Calculated properties

Formula  Symmetry  Case  Method  Remark  Result
(011)-oriented Ba2RhPdIn6 surface  Immm, no. 71  Pd-terminated, with Ba beneath  DFT-r2SCAN  -  workfunction 3.4 eV
ZrO2  P4_2/nmc, no. 137  Rh(Zr)  r2SCAN with HSE06 band edges  further charges may be stable  PL FWHM (300 K, electron capture, initial charge 0) 0.64 eV
HfGeO4  I4_1/a, no. 88  O(i)  DFT-HSE06  -  ZPL energy for electron capture by the +1 charge state 5.28 eV; lattice reorganization energy λ (e⁻ capture, initial q = +1) 1.53 eV; luminescence band maximum for radiative capture of an electron by the defect with charge +1 3.75 eV; PL FWHM (300 K, electron capture, initial charge +1) 0.88 eV
AgSnO(AsO4)  C2/c  Ag vacancy, in equilibrium with the phases into which the crystal would decompose  r2SCAN with HSE06 band edges  further charges may be stable  defect formation energy with EF halfway between the VBM and CBM 0.85 eV
Zr5AlSn2  I4/mcm  (100) surface, ending in Zr over Sn  DFT-r2SCAN  -  surface energy per unit area 1.6 J/m2
Ag2MgP2S6  C2/c, no. 15  -  r2SCAN+rVV10  -  calculated monolayer band gap 3.02 eV; calculated smallest direct gap of the isolated layer 3.15 eV
o'-P2O5  Pnma  interstitial O  r2SCAN+rVV10 with HSE06 band edges  -  number of unpaired electrons in the +1 charge state 1; number of unpaired electrons in the 0 charge state 0.00; number of unpaired electrons in the -1 charge state 1; number of unpaired electrons in the -2 charge state 0.00
(101)-oriented LaMg2AuGa surface  I4mm, no. 107  La-terminated, with Mg beneath  DFT-r2SCAN  -  workfunction 2.5 eV